Simulation summary

With PBEsol+DMFT, we obtain for L12 FePd3 a maximum PM-phase persistent d-shell moment of 3.014 μ_B and a highest instantaneous on-site magnetic moment of the d electrons of 3.118 μ_B. With PBEsol+DMFT, we obtain for cubic dicobalt silicide (space group Fm-3m) a maximum PM-phase persistent d-shell moment of 0.258 μ_B, a highest instantaneous on-site magnetic moment of the d electrons of 1.384 μ_B and a quasiparticle mass enhancement of 1.514. With PBEsol+DMFT, we obtain for TiRuCoP2 (space group I-4m2) (on the lattice of ScRuCoP2) a maximum PM-phase persistent d-shell moment of 0.245 μ_B, a highest instantaneous on-site magnetic moment of the d electrons of 1.663 μ_B and a quasiparticle mass enhancement of 1.301. With PBEsol+DMFT, we obtain for trigonal PtPd2 (space group P-3m1) (+1% biaxial strain in the (0001) plane) a maximum PM-phase persistent d-shell moment of 0.099 μ_B, a highest instantaneous on-site magnetic moment of the d electrons of 0.728 μ_B and a quasiparticle mass enhancement of 1.118. With PBEsol+DMFT, we obtain for monoclinic niobium diphosphide (space group C2/m) a maximum PM-phase persistent d-shell moment of 0.000 μ_B, a highest instantaneous on-site magnetic moment of the d electrons of 1.696 μ_B and a quasiparticle mass enhancement of 1.045. Calculations on cubic TiCo7 (space group Fm-3m) with PBEsol+DMFT yield a maximum PM-phase persistent d-shell moment of 0.624 μ_B, a highest instantaneous on-site magnetic moment of the d electrons of 1.627 μ_B and a quasiparticle mass enhancement of 1.945. Calculations on tetragonal HfPd2Al (space group I4/mmm) with PBEsol+DMFT yield a maximum PM-phase persistent d-shell moment of 0.020 μ_B, a highest instantaneous on-site magnetic moment of the d electrons of 0.786 μ_B and a quasiparticle mass enhancement of 1.014. Calculations on HfNbC2 (space group R-3m) (+1% biaxial strain in the (11-20) plane) with PBEsol+DMFT yield a maximum PM-phase persistent d-shell moment of 0.060 μ_B, a highest instantaneous on-site magnetic moment of the d electrons of 1.647 μ_B and a quasiparticle mass enhancement of 1.039. Calculations on tetragonal NbCo2Ga (space group I4/mmm) with PBEsol+DMFT yield a maximum PM-phase persistent d-shell moment of 0.578 μ_B, a highest instantaneous on-site magnetic moment of the d electrons of 1.697 μ_B and a quasiparticle mass enhancement of 2.071. With PBEsol+DMFT, we obtain for orthorhombic Gd2Co5IrPt4 (space group Immm) a maximum PM-phase persistent d-shell moment of 1.217 μ_B, a highest instantaneous on-site magnetic moment of the d electrons of 1.746 μ_B and a quasiparticle mass enhancement of 2.645. Calculations on rhombohedral molybdenum(III) bromide (space group R-3c) with PBEsol+DMFT (remark: not the ground state) yield a maximum PM-phase persistent d-shell moment of 2.811 μ_B and a highest instantaneous on-site magnetic moment of the d electrons of 3.030 μ_B. Calculations on MgCoGe (space group P4/nmm) (+0.75% biaxial strain in the (001) plane) with PBEsol+DMFT yield a maximum PM-phase persistent d-shell moment of 0.176 μ_B, a highest instantaneous on-site magnetic moment of the d electrons of 1.373 μ_B and a quasiparticle mass enhancement of 1.308. With PBEsol+DMFT, we obtain for rhombohedral lanthanum iron oxide (space group R-3c) (-2% uniaxial strain along [0001]) a maximum PM-phase persistent d-shell moment of 4.631 μ_B and a highest instantaneous on-site magnetic moment of the d electrons of 4.665 μ_B. Calculations on TiCd2 (space group P4/nmm) with PBEsol+DMFT yield a maximum PM-phase persistent d-shell moment of 0.175 μ_B, a highest instantaneous on-site magnetic moment of the d electrons of 1.716 μ_B and a quasiparticle mass enhancement of 1.180. Calculations on TiZr2 (space group P6/mmm) with PBEsol+DMFT yield a maximum PM-phase persistent d-shell moment of 0.250 μ_B, a highest instantaneous on-site magnetic moment of the d electrons of 1.615 μ_B and a quasiparticle mass enhancement of 1.173. With PBEsol+DMFT, we obtain for tetragonal SrRhZnAl2 (space group I4mm) a maximum PM-phase persistent d-shell moment of 0.000 μ_B, a highest instantaneous on-site magnetic moment of the d electrons of 1.044 μ_B and a quasiparticle mass enhancement of 1.024. Calculations on monoclinic Ta2CrMn2Fe (space group C2/m) with PBEsol+DMFT yield a maximum PM-phase persistent d-shell moment of 0.896 μ_B, a highest instantaneous on-site magnetic moment of the d electrons of 2.216 μ_B and a quasiparticle mass enhancement of 1.726. With PBEsol+DMFT, we obtain for tetragonal TaNi (space group P4/mmm) a maximum PM-phase persistent d-shell moment of 0.073 μ_B, a highest instantaneous on-site magnetic moment of the d electrons of 1.058 μ_B and a quasiparticle mass enhancement of 1.163. With PBEsol+DMFT, we obtain for tetragonal RuWCN (space group I4_1md) a maximum PM-phase persistent d-shell moment of 0.117 μ_B, a highest instantaneous on-site magnetic moment of the d electrons of 1.577 μ_B and a quasiparticle mass enhancement of 1.107. With PBEsol+DMFT, we obtain for hexagonal WPtMo2S8 (space group P-6m2) a maximum PM-phase persistent d-shell moment of 0.012 μ_B, a highest instantaneous on-site magnetic moment of the d electrons of 1.741 μ_B and a quasiparticle mass enhancement of 1.004. With PBEsol+DMFT, we obtain for elemental ruthenium a maximum PM-phase persistent d-shell moment of 0.067 μ_B, a highest instantaneous on-site magnetic moment of the d electrons of 1.584 μ_B and a quasiparticle mass enhancement of 1.183. With PBEsol+DMFT, we obtain for tetragonal CoCuSn2 (space group I-4m2) a maximum PM-phase persistent d-shell moment of 0.435 μ_B, a highest instantaneous on-site magnetic moment of the d electrons of 1.424 μ_B and a quasiparticle mass enhancement of 1.556. With PBEsol+DMFT, we obtain for cubic Ni3In (space group Pm-3m) a maximum PM-phase persistent d-shell moment of 0.201 μ_B, a highest instantaneous on-site magnetic moment of the d electrons of 1.000 μ_B and a quasiparticle mass enhancement of 1.914. With PBEsol+DMFT, we obtain for rhombohedral Pt2NiAl3 (space group R3m) (-0.5% biaxial strain in the (11-20) plane) a maximum PM-phase persistent d-shell moment of 0.144 μ_B, a highest instantaneous on-site magnetic moment of the d electrons of 1.032 μ_B and a quasiparticle mass enhancement of 1.296.